First-principles data

Calculations on a thin film exposing the (110) face of titanium(III) nitride (ca. 8 Å thick, outermost titanium exchanged for zirconium) with PBE+rVV10L yield a workfunction of 3.45 eV.
With PBE0@PBE, we obtain for the (100) surface plane of Ge₃Si₂Sn [No. 119] (4.0-Å-thick slab passivated with hydrogen) a CBM depth below vacuum of 2.56 eV.
With PBEsol, we obtain for the (11-20) surface of RuIr [P-6m2] (8.1 Å film) a workfunction of 4.87 eV.
With PW91, we obtain for Mg3ZnSeS3 [Pm-3m] (remark: doubtful: it includes the strain energy of another functional's geometry) an enthalpy of mixing ΔH_mix from the Pm-3m end members Mg₃ZnS₄ and Mg₃ZnSe₄ of 27.89 meV/atom.